Within r2SCAN+rVV10, perovskite SrZrO3 with 2 Y for Sr and 1 Sr vacancy in 8 formula units (lowest arrangement found, stress-free, space group Pm, pseudocubic axes a ≤ b ≤ c) (remark: not checked against measurements; includes local shifts around the defects) is found to have an avg. Zr polar shift ∥ a of 0.037 Å, an average polar displacement of Zr along b of 0.000 Å, a mean Zr polar displacement ⟨u_c⟩ of 0.043 Å and an ionic polarization calculated from formal charges of 12.9 μC cm⁻².

Within r2SCAN+rVV10//rev-vdW-DF2, Ni(CH2CHCH2) adsorbed on silicon-terminated NiSi2(111) after deposition of 7.8 at./nm² of silicon (surface cell area 1.15 nm²) (remark: the same calculation in rev-vdW-DF2 missed its lab check on clean surfaces; the surface itself rearranges) is found to have a formation energy E_f with respect to solid nickel and gaseous CH4 and H2 of 1.92 eV and a ΔΔE_ads vs. clean surface (positive = weaker binding) of 0.10 eV.